crystal, space group, system, theory, work function [eV], measured
Ti3WCN, Imm2, "(010) face, 4.3 Å film", GGA-PBE, 3.49, -
CsCl-type CoFe, -, "(110) face, 15.8 Å film", GGA-PBEsol, 5.01, -
RhCu2, I4/mmm, "(001) surface, 5.5 Å film", GGA-PBEsol, 4.39, -
GaHg, P213, "(001) face, 8.6 Å film", GGA-PBE, 4.21, -
δ-titanium hydride, -, "(111) face, 12.8 Å film", r2SCAN meta-GGA, 4.08, -
C40 niobium disilicide, P6222, "(0001) face, 6.6 Å film", GGA-PBEsol, 4.14, NbSi2 (P6222): work function = 4.2 eV
FeB-type hafnium monosilicide, -, "(001) face, 13.0 Å film", GGA-PBEsol, 4.10, -
anti-CdI2-type dititanium oxide, P-3m1, "(10-10) face, 10.3 Å film", r2SCAN meta-GGA, 3.76, -
NbW3, Cmmm, "(010) face, 9.0 Å film", WC, 4.79, -
Nb3CN2, Immm, "(001) face, 4.7 Å film", GGA-PBEsol, 3.68, -
ZrVNi4, C2/m, "(100) face, 3.9 Å film", DFT-LDA, 5.02, -
TiMoN, I-4m2, "(100) face, 4.2 Å film", DFT-LDA, 4.09, -
TiCoSi, P-62m, "(10-10) face, 20.9 Å film", GGA-PBE, 3.91, -
AgCu4Al5, Cm, "(010) face, 8.2 Å film", r2SCAN meta-GGA, 4.72, -
CdO (cadmium oxide), Fm-3m, "(110) face, 10.0 Å film", WC, 4.99, -
LuSc2N3, P-3m1, "(10-10) face, 11.2 Å film", GGA-PBEsol, 3.62, -